DFT results

With PBEsol, we obtain for a neutral Mg vacancy (next to 5 Al, 8 Mg and 1 Sr) in SrMg7Al5 (Cm) (26-atom cell, from the pure elements) a defect formation energy of 1.0 eV.

With PBEsol, we obtain for the neutral V_Ti defect (site 2 of 2) in Ti3Pt3GeSi2 (#44) (36-atom host supercell, chemical potentials taken from the elemental phases) (remark: doubtful) a defect formation energy of 4.5 eV.

Calculations on the neutral V_O defect (3-fold site) in Rb2Na2ThO4 (#12) (27-atom host supercell, chemical potentials taken from the elemental phases) with mBEEF (remark: doubtful: it includes the strain energy of another functional's geometry) yield a defect formation energy of 5.9 eV.

Calculations on a neutral O interstitial in Y2ZnMnO6 (C2/m) (40-atom cell, from the pure elements) with r2SCAN+rVV10 yield a defect formation energy of 2.9 eV.

Calculations on the neutral Se_i defect in ZrSn2Se6 (#164) (36-atom host supercell, chemical potentials taken from the elemental phases) with r2SCAN+rVV10 yield a defect formation energy of 1.7 eV.

With PBEsol, we obtain for the neutral V_Ag defect in ordered Rb0.5Li0.5AgBr2 (#23) (32-atom host supercell, chemical potentials taken from the elemental phases) a defect formation energy of 0.6 eV.

With r2SCAN+SOC, we obtain for the neutral Si_i defect in CaLaAgSi3 (#69) (24-atom host supercell, chemical potentials taken from the elemental phases) a defect formation energy of 2.2 eV.

Calculations on the neutral Mo_Ti defect in TiMo7 (#166) (32-atom cell, Ti-rich growth conditions) with LDA (remark: doubtful: it includes the strain energy of another functional's geometry) yield a defect formation energy of 0.7 eV.

Calculations on the neutral V_Ta defect in TiTaSn4 (#140) (24-atom host supercell, chemical potentials taken from the elemental phases) with LDA (remark: doubtful: it includes the strain energy of another functional's geometry) yield a defect formation energy of 1.1 eV.

With HSE06, we obtain for the neutral V_La defect (6-fold site) in LaPdNi3B (#191) (36-atom host supercell, chemical potentials taken from the elemental phases) (remark: doubtful: it includes the strain energy of another functional's geometry) a defect formation energy of 3.2 eV.

With PET-OMat-S (machine-learned potential), we obtain for a neutral Hf vacancy in MgHfO3 (R-3) (40-atom cell, from the pure elements) a defect formation energy of 15.2 eV.

With HSE06, we obtain for the neutral Sc_Zr defect in ScZrSnC (#187) (32-atom host supercell, chemical potentials taken from the elemental phases) (remark: doubtful: it includes the strain energy of another functional's geometry) a defect formation energy of 0.2 eV.